Computed values

We ran r2SCAN on the titanium vanadium nitride TiVN2 (space group R-3m) and found that its bulk modulus is 271 GPa, its shear modulus is 194 GPa and its Young's modulus is 469 GPa.

When the Th-Pd-In compound Th2Pd2In (space group P4/mbm) is calculated with r2SCAN, the bulk modulus is 107 GPa, the shear modulus is 34 GPa and the Young's modulus is 91 GPa.

We ran r2SCAN+U on the gallium chromium tungsten oxide GaCrWO6 (space group P4_2nm) and found that its bulk modulus is 230 GPa, its shear modulus is 114 GPa and its Young's modulus is 293 GPa.

We ran r2SCAN on Lu2O2Se (space group P-3m1) and found that its bulk modulus is 128 GPa, its shear modulus is 73 GPa and its Young's modulus is 185 GPa.